DFT results

| crystal | symmetry | method | dNN(Al–Se) [Å] | dNN(Al–I) [Å] |
|---|---|---|---|---|
| AlSeI | Pca21 | r2SCAN+rVV10 | 2.42 | 2.48 |